First-principles data

Ti₂InC MAX phase
functional: r2SCAN with spin–orbit coupling + Boltzmann transport
remark: the same calculation in r2SCAN missed its lab check
electrical resistivity due to phonon scattering at 373 K, current along a: 11.7 micro-ohm cm
electron-phonon resistivity at 373 K along [001]: 57.9 micro-ohm cm
direction-averaged phonon-limited resistivity at 373 K: 15.9 micro-ohm cm

tetragonal Ta₃Be₂ in #127
functional: RPBE + Boltzmann transport
remark: the same calculation in r2SCAN missed its lab check; the phonons aren't converged; the mean free path is too short for Boltzmann transport to be reliable
electrical resistivity due to phonon scattering at 373 K, current along a: 51.4 micro-ohm cm
electron-phonon resistivity at 373 K along [001]: 29.4 micro-ohm cm
direction-averaged phonon-limited resistivity at 373 K: 41.1 micro-ohm cm

Cu2Cd Laves phase in P63/mmc
functional: RPBE + Boltzmann transport
remark: the same calculation in r2SCAN missed its lab check
electrical resistivity due to phonon scattering at 373 K, current along a: 8.71 micro-ohm cm
electron-phonon resistivity at 373 K along [001]: 10.5 micro-ohm cm
direction-averaged phonon-limited resistivity at 373 K: 9.23 micro-ohm cm

tetragonal Pt₂Si in #139
functional: r2SCAN + Boltzmann transport
remark: this method missed its lab check
electrical resistivity due to phonon scattering at 373 K, current along a: 5.97 micro-ohm cm
electron-phonon resistivity at 373 K along [001]: 4.37 micro-ohm cm
direction-averaged phonon-limited resistivity at 373 K: 5.32 micro-ohm cm

orthorhombic Ca₂MgPd₂ in #71
functional: RPBE + Boltzmann transport
remark: the same calculation in r2SCAN missed its lab check
electrical resistivity due to phonon scattering at 373 K, current along a: 7.31 micro-ohm cm
b-axis phonon-limited resistivity at 373 K: 8.30 micro-ohm cm
electron-phonon resistivity at 373 K along [001]: 10.4 micro-ohm cm
direction-averaged phonon-limited resistivity at 373 K: 8.48 micro-ohm cm

tetragonal ZrCo₂Si₂ in #139
functional: r2SCAN + Boltzmann transport
remark: this method missed its lab check
electrical resistivity due to phonon scattering at 373 K, current along a: 23.0 micro-ohm cm
electron-phonon resistivity at 373 K along [001]: 9.75 micro-ohm cm
direction-averaged phonon-limited resistivity at 373 K: 15.8 micro-ohm cm

tetragonal CaCu₂Si₂ in #139
functional: PBEsol + Boltzmann transport
remark: the same calculation in r2SCAN missed its lab check
electrical resistivity due to phonon scattering at 373 K, current along a: 12.4 micro-ohm cm
electron-phonon resistivity at 373 K along [001]: 8.68 micro-ohm cm
direction-averaged phonon-limited resistivity at 373 K: 10.8 micro-ohm cm

hexagonal CaNi₂Si in #194
functional: PBEsol + Boltzmann transport
remark: the same calculation in r2SCAN missed its lab check
electrical resistivity due to phonon scattering at 373 K, current along a: 10.4 micro-ohm cm
electron-phonon resistivity at 373 K along [001]: 55.2 micro-ohm cm
direction-averaged phonon-limited resistivity at 373 K: 14.3 micro-ohm cm

orthorhombic Ru₂Si in #62
functional: RPBE + Boltzmann transport
remark: the same calculation in r2SCAN missed its lab check; the mean free path is too short for Boltzmann transport to be reliable
electrical resistivity due to phonon scattering at 373 K, current along a: 78.4 micro-ohm cm
b-axis phonon-limited resistivity at 373 K: 37.3 micro-ohm cm
electron-phonon resistivity at 373 K along [001]: 66.7 micro-ohm cm
direction-averaged phonon-limited resistivity at 373 K: 55.0 micro-ohm cm

monoclinic AuAl in #11
functional: r2SCAN + Boltzmann transport
remark: this method missed its lab check
xx component of the phonon-limited resistivity tensor at T = 373 K, a direction: 23.2 micro-ohm cm
phonon-limited electrical resistivity along the b axis at 373 K, ρyy: 18.8 micro-ohm cm
zz component of the phonon-limited resistivity tensor at 373 K: 10.3 micro-ohm cm
off-diagonal xz component of the phonon-limited resistivity tensor at 373 K: 1.03 micro-ohm cm
direction-averaged phonon-limited resistivity at 373 K: 15.5 micro-ohm cm

B19 AuCd
functional: r2SCAN + Boltzmann transport
remark: this method missed its lab check
electrical resistivity due to phonon scattering at 373 K, current along a: 8.67 micro-ohm cm
b-axis phonon-limited resistivity at 373 K: 10.5 micro-ohm cm
electron-phonon resistivity at 373 K along [001]: 10.3 micro-ohm cm
direction-averaged phonon-limited resistivity at 373 K: 9.75 micro-ohm cm

hexagonal SrAu₅ in #191
functional: r2SCAN with spin–orbit coupling + Boltzmann transport
remark: the same calculation in r2SCAN missed its lab check
electrical resistivity due to phonon scattering at 373 K, current along a: 37.5 micro-ohm cm
electron-phonon resistivity at 373 K along [001]: 13.7 micro-ohm cm
direction-averaged phonon-limited resistivity at 373 K: 23.8 micro-ohm cm